DFT results

With HSE06, we obtain for CaTm₂O₄ in Pnma, No. 62 (remark: 4f levels left out) a theoretical smallest direct band-gap energy Eg,dir of 5.48 eV.
Calculations on GdGaF6 in R-3 with r2SCAN+rVV10 yield a theoretical smallest direct band-gap energy Eg,dir of 6.78 eV.